At the HSE03 level, SrH₂PbO₂Br₂ in Cm, #8 shows an electron effective mass of 0.59 m_e.

According to PBEsol+D3(BJ)-ATM, Ca₃PBr₃ in Pm3̄m, #221 has an electron effective mass of 0.36 m_e.

According to DFT-PBEsol, InGaAlAs₃ in Cc, #9 has an electron effective mass of 0.04 m_e.

According to DFT-PBEsol, CsPbIrH₆ in P3m1, #156 has an electron effective mass of 0.96 m_e.

At the DFT-r2SCAN level, Li₂YAlSeS₃ in Pm, #6 shows an electron effective mass of 0.45 m_e.

According to DFT (LDA), CsBrI₂ in R3̄m, #166 has an electron effective mass of 0.64 m_e.

According to DFT-r2SCAN, Ba₃Zn₃AsP₂H₃ in R3, #146 has an electron effective mass of 0.21 m_e.

At the DFT-PBEsol level, AgZnGaS3 in Cm shows an electron effective mass of 0.14 m_e.